DFT results

According to r²SCAN+rVV10, a shorted capacitor of tetragonal (P4mm) PbTiO3 (001) between TiN(001) electrodes (16 cation planes thick, ending in TiO2 below and PbO above, rock-salt TiN strained to fit the film, abrupt single-domain model, polarized away from the top interface, planes counted from the interface that the polarization points away from) (remark: not checked against measurements; the electrode is strained by up to 8.1%) has a density of states at the Fermi level in cation plane 1 of 0.10 per eV per cation, a density of states at the Fermi level in cation plane 2 of 0.58 per eV per cation, a density of states at the Fermi level in cation plane 3 of 0.0094 per eV per cation, a density of states at the Fermi level in cation plane 4 of 0.39 per eV per cation, a density of states at the Fermi level in cation plane 5 of 0.0040 per eV per cation and a density of states at the Fermi level in cation plane 6 of 0.33 per eV per cation.
According to PBE0-D3(BJ)/SMD//B3LYP-D4, the SiH3-SiH3/H2F3⁻ etch reaction (silicon cluster model, Si-Si bond breaking, aqueous) (1 M etchant, 3 more waters treated explicitly, associative channel) (remark: this method missed its lab check) has a Gibbs energy of the reactant complex relative to the separated reactants (25 °C) of 28.2 kJ/mol, a Gibbs energy of the first transition state relative to the separated reactants (Si-F forms and 2 H transfers, 25 °C) of 77.1 kJ/mol, a Gibbs energy of the intermediate relative to the separated reactants (adduct, 25 °C) of 63.7 kJ/mol, a Gibbs energy of the second transition state relative to the separated reactants (Si-Si breaks and 2 H transfers, 25 °C) of 95.9 kJ/mol and a Gibbs energy of the product complex relative to the separated reactants (25 °C) of -43.5 kJ/mol.
At the DFT (r2SCAN) level, F at the (10-12)[1-210] symmetric tilt grain boundary in hcp Ru (substituting for Ru, 2.92 solute atoms per nm²) shows a shortest F-Ru distance of 2.09 Å, a Bader charge of the F solute of -0.69 e and an expansion normal to the boundary, relative to the clean one of -0.08 Å.
At the r²SCAN+rVV10 level, a free-standing (111) slab of polar orthorhombic (Pca21) ZrO2 with 5 cation layers (polar axis c, with 1 × (O²⁻ added on the positive face and O²⁻ taken off on the negative face) per 46 Å² cell) (remark: not checked against measurements) shows a spacing between cation layers 1 and 2 (counted from the polarization's positive face) of 2.944 Å, a spacing between cation layers 2 and 3 (counted from the polarization's positive face) of 2.908 Å, a spacing between cation layers 3 and 4 (counted from the polarization's positive face) of 2.931 Å and a spacing between cation layers 4 and 5 (counted from the polarization's positive face) of 2.947 Å.
According to PBEsol on rescaled r²SCAN geometries, a freestanding 0.71 nm thick membrane with (10-10) surface orientation, made of Os (P63/mmc) (thickness 6 atomic layers, two Os-terminated surfaces, each cut 0.79 Å above the underlying layer, T = 300 K, I ∥ [1-210]) (remark: not checked against measurements; functionals differ widely on its moments) has a ballistic conductance per width (Fermi level shifted by -0.2 eV) of 15.1 G₀/nm, a ballistic conductance per width (Fermi level shifted by -0.1 eV) of 16.3 G₀/nm, a ballistic conductance per width (Fermi level shifted by +0.1 eV) of 14.0 G₀/nm and a ballistic conductance per width (Fermi level shifted by +0.2 eV) of 13.3 G₀/nm.
At the PBE0-D3(BJ)//ωB97X-D3(BJ) level, the gas-phase formation of Mo(C2H5)Cl3 and Zn(C2H5)Cl from MoCl4 and Zn(C2H5)2 via ligand exchange (remark: not checked against measurements; a lower saddle may exist) shows an activation enthalpy at 298 K (from separated reactants, triplet path) of -13.5 kJ/mol.
According to ωB97M-V without VV10//ωB97X-D3(BJ), gaseous CoHCl2 (name: dichlorohydridocobalt) has a dipole moment of 0.08 D.
According to scalar-relativistic LDA, an isolated system of one neutral nitrogen atom and one neutral titanium atom (state: lowest found, energy reference: free atoms) (remark: not checked against measurements) has an interaction energy (0.35 Å apart) of 956.0 eV, an interaction energy (0.4 Å apart) of 691.5 eV, an interaction energy (0.45 Å apart) of 513.3 eV, an interaction energy (0.5 Å apart) of 382.3 eV, an interaction energy (0.6 Å apart) of 207.1 eV and an interaction energy (0.7 Å apart) of 111.1 eV.
At the PBEsol on rescaled r²SCAN geometries level, a freestanding 0.45 nm thick membrane with (100) surface orientation, made of AlRu (Pm-3m) (3 atomic planes, top and bottom surfaces terminated by aluminum) (remark: not checked against measurements) shows an excess energy over the bulk crystal (0 K, surplus atoms referred to Al metal) of 0.412 eV/atom and an excess energy per nominal surface area (0 K, surplus atoms referred to Al metal) of 1.12 J/m².
According to DFT (r2SCAN), a Ga atom (bonded to 4 O; 2.23 Å from the defect) at interstitial H (charge -1; as H on metal; nearest metals Zn at 1.7 Å, Zn at 1.7 Å, Ga at 2.2 Å, In at 2.8 Å and In at 3.0 Å) in a-InGaZnO4 (remark: such values missed their lab check; a learned potential made the glass; usually not the lowest form at this charge) has a quadrupole coupling C_Q of ⁷¹Ga of -13.1 MHz and a field-gradient asymmetry η of 0.76.
According to transition-state theory on r²SCAN-D4//PBE0-D3(BJ), the gas-phase reaction Si(OEt)4 + H2S → Si(OEt)3(SH) + EtOH (remark: not checked against measurements; the barrier from the reactants' complex may be much higher) has a log10 of the rate per molecule in s⁻¹ under 100 Pa of the co-reactant (200 °C) of -10.9, a log10 of the rate per molecule in s⁻¹ under 100 Pa of the co-reactant (300 °C) of -8.7 and a log10 of the rate per molecule in s⁻¹ under 100 Pa of the co-reactant (400 °C) of -7.1.
According to r²SCAN-D4/SMD//B3LYP-D4, the aqueous cleavage of the Si-Si bond of Si(OSiH3)(SiH3)2-SiH3 (a cluster model of silicon under its native oxide) by HF (1 M etchant, 3 more waters treated explicitly, associative channel) (remark: this method missed its lab check; the change with temperature is unreliable) has a log10 of the Eyring rate per bond in s⁻¹ (80 °C, 1 mol/L of etchant) of -2.9.
At the rev-vdW-DF2 level, the surface reaction Ta(CH3O)3(NH)* → Ta(CH3O)3* + NH* on the N termination of ε-phase TaN(10-11) (remark: the saddle has no imaginary mode on a rigid slab) shows a Ta-N distance in the transition state (breaking bond) of 3.21 Å, a net Bader charge on the adsorbate in the transition state of -0.77 e and a zero-point correction to the forward barrier of -0.03 eV.
According to ωB97M-V/SMD//B3LYP-D4, the intermediate formed during Si–O scission of the SiO2 model cluster Si(OSiH3)(OH)2-OH by aqueous H3PO4 (3 further explicit waters, etchant at 1 mol/L, associative path; at this point: adduct) has a Si-O Wiberg bond order (bond to the leaving group) of 0.32, an intrinsic atomic orbital charge on the central Si of 1.89 e and an intrinsic atomic orbital charge on the leaving O of -0.70 e.
According to r²SCAN ΔSCF on r²SCAN+rVV10 geometries, a C atom (in CO; bonded to O, and to 2 Mo of the surface) of reacted tricarbonyl(1,3-cyclohexadiene)ruthenium (split into C8H8O2Ru (on Mo and O) and CO (on Mo)) on Mo(110)-(2×1)-O (θ = 1/2, 3-fold hollow sites) (adsorbed at a surface density of 0.89 × 10¹⁴ per cm²) (remark: not checked against measurements; other products may be lower) has a core-level C 1s binding-energy shift (relative to C bonded to O and Ru in gaseous Ru(chd)(CO)3, after adding the adsorbate-free surface's work function) of -2.67 eV, an initial-state part of the C 1s shift (relative to C bonded to O and Ru in gaseous Ru(chd)(CO)3, after adding the adsorbate-free surface's work function) of 0.40 eV and a final-state (screening) part of the C 1s shift (relative to C bonded to O and Ru in gaseous Ru(chd)(CO)3, after adding the adsorbate-free surface's work function) of -3.07 eV.
At the LC-ωPBE-D3(BJ)/SMD//B3LYP-D4 level, Si–N bond cleavage by F⁻ in the silicon nitride cluster model Si(NH2)2F-NHSiH3 in aqueous solution (1 M etchant, 3 more waters treated explicitly, associative channel) (remark: this method missed its lab check; ωB97M-V's Si-N barriers are far below those from measured etch rates) shows a Gibbs energy barrier at 25 °C (largest rise from the reactants or any minimum reached first) of 74.5 kJ/mol and a log10 of the Eyring rate per bond in s⁻¹ (25 °C, 1 mol/L of etchant) of -0.3.